Calculated properties

InGaZnO4 in the amorphous phase, Ga atom (bonded to 4 O; 3.55 Å from the defect) at interstitial H (charge -1; as H on metal; nearest metals Zn at 1.7 Å, In at 1.9 Å, Zn at 2.4 Å, In at 3.1 Å and Ga at 3.5 Å); r²SCAN (remark: such values missed their lab check; a learned potential made the glass; usually not the lowest form at this charge); ⁷¹Ga QCC (C_Q): -13.2 MHz; quadrupolar asymmetry parameter ηQ: 0.46